We ran MACE-MPA-0 (machine-learned potential) on the (11-20) surface of CoNiAl in P3m1 (3.9 Å film) and found that its surface energy is 1.8 J/m². We ran DFT-PBEsol on a (1 0 0)-oriented surface of cubic Li2AgCd in No. 216 (t_film = 9.2 Å) and found that its surface energy is 0.8 J/m². When a (1 1 0)-oriented surface of tetragonal ordered Hf0.5Zr0.5N in No. 123 (t_film = 4.5 Å) is calculated with DFT-PBEsol, the surface energy is 1.7 J/m². We ran DFT-PBEsol on a (11-20)-oriented surface of gamma-molybdenum monocarbide (t_film = 5.8 Å) and found that its surface energy is 3.8 J/m². When the (100) surface of CoNiCu in I4mm (4.9 Å film) is calculated with EAM (force field), the surface energy is 2.0 J/m². When a (0 1 0)-oriented surface of monoclinic ordered GeS0.5Se0.5 in No. 8 (t_film = 9.6 Å) is calculated with RPBE (remark: doubtful: it includes the strain energy of another functional's geometry), the surface energy is 0.1 J/m². When a (0 0 1)-oriented surface of orthorhombic tin carbide (SnC) in No. 58 (t_film = 3.5 Å) is calculated with PET-MAD-S 1.6 (machine-learned potential), the surface energy is 0.5 J/m². When a (11-20)-oriented surface of rhombohedral SrCu2Ga in No. 166 (t_film = 6.4 Å) is calculated with PBE+D3(BJ) (remark: doubtful: it includes the strain energy of another functional's geometry), the surface energy is 1.2 J/m². We ran revPBE+D3(BJ) on the (111) surface of vacancy-ordered double perovskite Rb2SnBr6 in Fm-3m (19.1 Å film) (remark: doubtful: it includes the strain energy of another functional's geometry) and found that its surface energy is 0.2 J/m². We ran DFT-r2SCAN on a (11-20)-oriented surface of trigonal PbSnSSe in No. 156 (t_film = 4.1 Å) (remark: doubtful: it includes the strain energy of another functional's geometry) and found that its surface energy is 0.2 J/m². When the (100) surface of GeSiO4 in Cmmm (6.1 Å film) is calculated with DFT-PBE, the surface energy is 0.7 J/m². When the (0001) surface of hcp Co in P63/mmc (7.9 Å film) is calculated with EAM (force field), the surface energy is 2.3 J/m². Measurements on Co (β (HCP), P63/mmc) find a mean surface energy of 2.1 J/m². When a (0 1 0)-oriented surface of orthorhombic PtNiGeSi in No. 26 (t_film = 5.9 Å) is calculated with DFT-PBE (remark: doubtful: it includes the strain energy of another functional's geometry), the surface energy is 1.7 J/m². When a (0 0 1)-oriented surface of tetragonal WMo2 in No. 139 (t_film = 9.4 Å) is calculated with EAM (force field), the surface energy is 2.4 J/m². When a (10-10)-oriented surface of wurtzite cadmium telluride in No. 186 (t_film = 16.2 Å) is calculated with DFT-PBE, the surface energy is 0.2 J/m². When a (0 0 1)-oriented surface of rock-salt rubidium fluoride in No. 225 (t_film = 8.4 Å) is calculated with WC (remark: doubtful: it includes the strain energy of another functional's geometry), the surface energy is 0.1 J/m². When a (1 0 0)-oriented surface of tetragonal MnFeNi2 in No. 119 (t_film = 7.1 Å) is calculated with DFT-PBEsol (remark: doubtful: it includes the strain energy of another functional's geometry), the surface energy is 2.5 J/m². When a (0001)-oriented surface of rhombohedral InAu3O2 in No. 166 (t_film = 13.5 Å) is calculated with DFT-PBEsol, the surface energy is 0.1 J/m². We ran DFT-PBEsol on a (11-20)-oriented surface of wurtzite indium antimonide in No. 186 (t_film = 4.6 Å) and found that its surface energy is 0.4 J/m². When a (10-10)-oriented surface of hexagonal tungsten mononitride (WN) in No. 194 (t_film = 4.9 Å) is calculated with DFT-PBEsol, the surface energy is 1.5 J/m². When the (001) surface of Ni2Cu3 in C2/m (4.0 Å film) is calculated with DFT-PBEsol (remark: doubtful: it includes the strain energy of another functional's geometry), the surface energy is 2.6 J/m². When a (0 1 0)-oriented surface of orthorhombic ordered MnP0.5As0.5 in No. 26 (t_film = 11.8 Å) is calculated with DFT-PBEsol, the surface energy is 2.2 J/m². We ran WC on a (10-10)-oriented surface of wurtzite gallium antimonide (t_film = 7.5 Å) (remark: doubtful: it includes the strain energy of another functional's geometry) and found that its surface energy is 0.5 J/m². When a (11-20)-oriented surface of rhombohedral cesium hexafluoroarsenate (CsAsF6) in No. 148 (t_film = 7.4 Å) is calculated with DFT-PBEsol, the surface energy is 0.1 J/m². We ran Vashishta (force field) on a (0 0 1)-oriented surface of low cristobalite (silica) (t_film = 5.3 Å) and found that its surface energy is 0.3 J/m². Experimentally, SiO2 (amorphous) has a mean surface energy of 0.26 J/m² (296 K, total surface energy, anhydrous, heat of solution). We ran revPBE on a (0001)-oriented surface of β-silicon nitride (t_film = 7.3 Å) (remark: doubtful: it includes the strain energy of another functional's geometry) and found that its surface energy is 2.5 J/m². Measurements on Si3N4 (phase not stated) find a mean surface energy of 1.8 J/m² (powder, clean, not oxidised). We ran DFT-PBEsol on the (100) surface of Ti2NbN3 in C2/m (19.4 Å film) (remark: doubtful: it includes the strain energy of another functional's geometry) and found that its surface energy is 1.5 J/m². We ran vdW-DF-cx on a (0 0 1)-oriented surface of tetragonal ordered In0.5Ga0.5Bi in No. 115 (t_film = 14.3 Å) (remark: doubtful: it includes the strain energy of another functional's geometry) and found that its surface energy is 0.4 J/m². We ran DFT-PBEsol on a (11-20)-oriented surface of hexagonal TaInS2 in No. 187 (t_film = 5.0 Å) (remark: doubtful: it includes the strain energy of another functional's geometry) and found that its surface energy is 1.3 J/m². When a (11-20)-oriented surface of hexagonal NaBeAs in No. 194 (t_film = 7.6 Å) is calculated with DFT-r2SCAN, the surface energy is 0.9 J/m². We ran DFT (LDA) on the (100) surface of Pd2PtCo3O6 in C2/m (19.0 Å film) and found that its surface energy is 2.5 J/m². We ran MACE-MPA-0 (machine-learned potential) on a (0 1 0)-oriented surface of orthorhombic RuCuBC in No. 38 (t_film = 7.0 Å) and found that its surface energy is 1.4 J/m².